r²SCAN+D3(BJ) predicts that the RbPS3 (110) surface [Immm] (t_film = 16.1 Å) has an IP of 5.3 eV. r²SCAN+D3(BJ) predicts that the Mg6S5Se (010) surface [C2/m] (t_film = 5.5 Å) has an IP of 4.8 eV. TASK predicts that the CdPb2Se2Te (11-20) surface [P-3m1] (t_film = 8.6 Å) has an IP of 5.0 eV. PBEsol predicts that the Ga2In3As2Sb3 (100) surface [I-4m2] (t_film = 8.7 Å) has an IP of 4.5 eV. r2SCAN gives the (100) surface of Sr2Cu2ZnO2S2 [I4/mmm] (7.9 Å film) an IP of 4.2 eV. LDA gives the (11-20) surface of CdS [R3m] (8.2 Å film) an IP of 6.2 eV. Measurements on CdS (P63mc) find an ionisation energy of 7.21 eV. LDA predicts that a sheet of Ge4SSe3 [P21/m] (3 layers) has an IP of 5.0 eV. HSE06 gives the ordered In0.5Al0.5Se (010) surface [P-1] (t_film = 5.0 Å) an IP of 5.6 eV. GAM gives the WSnCdO6 (100) surface [P4_2nm] (t_film = 4.8 Å) an IP of 7.2 eV. PBEsol predicts that the NiGeO3 (0001) surface [R-3] (t_film = 9.1 Å) has an IP of 5.2 eV. r2SCAN predicts that the Al2GaScO6 (10-10) surface [P-3m1] (t_film = 5.4 Å) has an IP of 6.6 eV. HSE06+D3(BJ) predicts that a sheet of HfSeTe [Cm] (1 layer) has an IP of 5.1 eV.